DFT results

formula; space group; case; functional; result; expt.
AlBNiO4; Pnma, #62; -; HSE06 hybrid DFT; "calculated lowest direct bandgap 5.59 eV; mass per unit volume 4.45 g/cc; ΔE vs. competing phases -12 meV atom⁻¹"; -
Cu5GaO3S; Cmc21, #36; -; r2SCAN+rVV10; calculated lowest direct bandgap 0.95 eV; -
CrMn2O2P2Sr2; I4/mmm, #139; -; HSE06 hybrid DFT; calculated lowest direct bandgap 1.69 eV; -
HfS4Sr; P21, #4; -; HSE06 hybrid DFT; calculated lowest direct bandgap 2.31 eV; -
Ba2O6VW; Fm-3m, #225; -; HSE06 hybrid DFT; "calculated lowest direct bandgap 1.71 eV; mass per unit volume 7.58 g/cc"; -
Li2MnO8Sn3; R-3m, #166; -; r2SCAN+U; calculated lowest direct bandgap 1.25 eV; -
HfNb2O7; I4mm, #107; -; r2SCAN+rVV10; calculated lowest direct bandgap 1.69 eV; -
Ba2Ni2O5; R-3m, #166; -; HSE06 hybrid DFT; "calculated lowest direct bandgap 3.13 eV; mass per unit volume 5.44 g/cc; ΔE vs. competing phases 106 meV atom⁻¹"; -
defect chalcopyrite Ga2Se4Zn; -; -; HSE06 hybrid DFT; calculated lowest direct bandgap 2.57 eV; band gap = 2.2 eV (defect chalcopyrite, 298 K, approximate)
CuO3Zr; P-1, #2; -; r2SCAN meta-GGA; calculated lowest direct bandgap 1.63 eV; -
Rh2O3(II)-type Fe2O3; Pbcn; -; HSE06 hybrid DFT; calculated lowest direct bandgap 3.19 eV; Fe2O3 (corundum, R-3c): smallest direct gap = 2.58 eV (photoelectrochemical spectral response)
AsLiMoS; R3m, #160; -; HSE06 hybrid DFT; calculated lowest direct bandgap 1.90 eV; -
CO3Sr; C2/c, #15; -; HSE06 hybrid DFT; "calculated lowest direct bandgap 7.08 eV; calculated fundamental gap including spin–orbit effects 7.03 eV"; -
MoO5Sc2; P21/c, #14; -; HSE06 hybrid DFT; "calculated lowest direct bandgap 0.53 eV; mass per unit volume 4.91 g/cc"; -
Ag2RuSe5Si; P-1, #2; spin-unpolarized; r2SCAN+rVV10; calculated lowest direct bandgap 0.62 eV; -
GaSb3O6; P21/m; -; r2SCAN+rVV10; calculated lowest direct bandgap 2.50 eV; -
O5RhSr2; Pnma, #62; -; HSE06 hybrid DFT; calculated lowest direct bandgap 1.59 eV; -
InN3W; P21, #4; -; HSE06 hybrid DFT; calculated lowest direct bandgap 3.40 eV; -
CaMn2GeN4; Cmcm; -; r2SCAN meta-GGA; calculated lowest direct bandgap 0.72 eV; -
Ca3IrO6; P21/c, #14; -; HSE06 hybrid DFT; calculated lowest direct bandgap 1.85 eV; -
Ca2O5Ru; P21/c, #14; -; r2SCAN meta-GGA; calculated lowest direct bandgap 0.21 eV; -
MgO2V; R-3m, #166; -; HSE06 hybrid DFT; calculated lowest direct bandgap 3.53 eV; -
Be2MgS3; Cc, #9; -; HSE06 hybrid DFT; calculated lowest direct bandgap 4.38 eV; -
At6CdFr2Sr; P21/c, #14; -; HSE06 hybrid DFT; calculated lowest direct bandgap 2.59 eV; -